Calculated properties

According to SevenNet-0 (machine-learned potential), La2OSeF2 (space group R-3m) has a volume of 19 Å³ per atom.

According to PET-MAD-S 1.6 (machine-learned potential), HfZrTiN$_3$ (space group P2$_1$/m) has a volume of 11 Å³ per atom.